We ran rev-vdW-DF2 on SiH2I on Si-terminated IrSi(011) (cell axes b < a < c) pre-covered with 19.1 Ir/nm² (surface cell area 1.57 nm²) (remark: the surface itself rearranges; an adsorbed state may be short-lived) and found that its shortest Si–Ir bond length between adsorbate and surface is 2.27 Å, its shortest I–Ir bond length between adsorbate and surface is 2.67 Å, its largest Si-H bond length inside the adsorbate is 1.50 Å and its intramolecular Si–I bond length of the adsorbed species is 2.66 Å.